First-principles data

With DFT-r2SCAN, we obtain for Sc3 Si2 [P4/mbm, #127] a cell length a of 7.006 angstrom and a cell length c of 3.950 angstrom.